Task: estimate the hybrid DFT (HSE06) result for Fe3Ga2SiGe3 in Cmcm, orthorhombic (remark: doubtful: it includes the strain energy of another functional's geometry).
Answer: mixing energy relative to Fe3Ga2Si4 and Fe3Ga2Ge4 in the Cmcm structure 157.3 meV per atom